DFT results

the manganese boride MnB4 (Pnnm) (+2% isotropic strain within the (100) plane) was studied in PET-OMat-S (machine-learned potential), where its energy relative to the unstrained structure equals 11.18 meV/atom and its average in-plane stress (σ_xx + σ_yy)/2 (tensile > 0) equals 12.04 GPa.